DFT results

transition-state theory on r2SCAN+rVV10 predicts that the reaction Mo(cht)(CO)3 → Mo(cht)(CO)2* + CO* (Mo(cht)(CO)3 = tricarbonyl(cycloheptatriene)molybdenum) at a full inhibitor layer of butanethiol (bound by BuSH → C4H9S* + ½ H2; 5.6 per nm²), less one molecule per cell, on bare TiN(100) (1.78 nm² cell, gas at 10 Pa) (remark: not checked against measurements; from a constrained structure, not a true saddle; the reference layer relaxed to a lower form; with estimated vibrations) has a log10 of the prefactor of the reaction from the adsorbed state in s⁻¹ (250 °C) of 10.8 and a log10 of the rate constant of the reaction from the adsorbed state in s⁻¹ (250 °C) of -28.4. transition-state theory on rev-vdW-DF2//r2SCAN+rVV10 gives the reaction O-H* + AlMe2(OiPr) → O-AlMe2* + iPrOH (AlMe2(OiPr) = isopropoxodimethylaluminium) at a full inhibitor layer of acetylacetone (enol) (bound by Hacac + OH* → C5H7O2* + H2O; 3.6 per nm²), less one molecule per cell, on amorphous Al₂O₃ surface bearing 7.2 OH groups per nm² (1.11 nm² periodic slab, gas held at 10 Pa) (remark: not checked against measurements; from a constrained structure, not a true saddle; one patch of a glass that a learned potential made; the slab has a lower form; with estimated vibrations) a log10 of the net rate per site in s⁻¹, ignoring competing reactions (150 °C) of 3.5, a log10 of the net rate per site in s⁻¹, ignoring competing reactions (250 °C) of 2.4 and a log10 of the net rate per site in s⁻¹, ignoring competing reactions (350 °C) of 1.6.